Simulation summary

formula	space group	method	energy of the lowest competing structure found relative to the crystal (both relaxed with a machine-learned potential only) [meV/atom]
IrZnGa	#43	the learned potential PET-MAD	9
SrCa(CO3)2	R-3	the learned potential PET-MAD	0.0
LiBaCl₃	#63	the learned potential PET-MAD	-6